conversion of [CrO<sub>2</sub>(OH)<sub>2</sub>] to [CrO<sub>2</sub>(O<sub>2</sub>)(H<sub>2</sub>O)] in water with uptake of H<sub>2</sub>O<sub>2</sub> and release of H<sub>2</sub>O, ligand, in any protonation state: peroxide by ωB97M-V/SMD//B3LYP-D4 with 12 explicit outer waters (remark: not checked against measurements, and ωB97M-V/SMD's mean absolute error on binding constants is 1.8 log units; a species often fell apart among outer waters) -> log10 of the equilibrium constant at 25 °C 6.4, standard Gibbs energy of reaction at 25 °C -36.4 kJ/mol
aqueous equilibrium [MoO3(OH)]⁻ + C6H5NO2 ⇌ [MoO3(C6H4NO2)(H2O)]⁻, ligand, in any protonation state: picolinate by r²SCAN-D4/SMD//B3LYP-D4 with 12 explicit outer waters (remark: not checked against measurements, and ωB97M-V/SMD's mean absolute error on binding constants is 1.8 log units) -> log10 of the equilibrium constant at 25 °C -0.3